cubic Ba2TaRuO6 (Fm-3m), In dopant on a Ta site, 1 in 4
functional: LDA
average DOS within approximately ±0.4 eV of the Fermi level: 0.393 states/eV per atom
spin polarization around the Fermi energy: -33.92 %
total magnetic moment per cell: 5.158 Bohr magnetons
maximum local spin moment: 0.961 Bohr magnetons

Cu3Au-type TaIr3, (311) surface, 3.5 Å film
functional: HSE06
remark: doubtful: it includes the strain energy of another functional's geometry
surface energy per unit area: 3.6 J m-2

trigonal InAuNiSn (P3m1), neutral Sn interstitial, 36-atom cell
functional: GAM
average DOS within approximately ±0.4 eV of the Fermi level: 0.440 states/eV per atom

HfIrCuAl (F-43m)
functional: vdW-DF-cx
remark: doubtful: it includes the strain energy of another functional's geometry
E_form: -0.7 eV atom⁻¹

Hf3Zr5In2Bi2 (Imm2)
functional: PBEsol
average DOS within approximately ±0.4 eV of the Fermi level: 0.839 states/eV per atom
Hf4InBi–Zr4InBi mixing energy (Cmmm endmembers as reference): 1.108 meV/atom

rhombohedral Co3Al3Si (R-3m), Ga dopant on a Si site, 1 in 4
functional: LDA
average DOS within approximately ±0.4 eV of the Fermi level: 0.609 states/eV per atom
spin polarization around the Fermi energy: 0.33 %
maximum local spin moment: 0.088 Bohr magnetons

hexagonal UPt2Sn (P6_3/mmc), (11-20) surface, 4.1 Å film
functional: PBEsol
magnetic moment per atom: 0.5 Bohr magnetons per atom

Ca2IrB (R3m), C substituting for B, 1 in 13
functional: HSE06
energy of substitution: 1.4 eV

GeC (P2/m), sheet, 1 layer
functional: HISS
conduction band minimum below the vacuum level: 4.2 eV

Cu2Al3 (P-3m1), Hf substituting for Al (11-fold site), 1 in 27
functional: HSE06
average DOS within approximately ±0.4 eV of the Fermi level: 0.242 states/eV per atom

ScOBr (scandium oxide bromide), Zr dopant on a Sc site in a sheet, 1 in 8
functional: HSE06
remark: doubtful
conduction band minimum below the vacuum level: 3.2 eV

tetragonal PdSe (palladium monoselenide) (P4_2/m), Zr dopant on a Pd site (site 2 of 3), 1 in 16
functional: r²SCAN
cell length a: 6.809 Å
c: 7.005 Å
doped-site bond distance d_avg, averaged over the 4 nearest neighbours: 2.661 Å
volumetric strain based on volume per atom: 1.232 %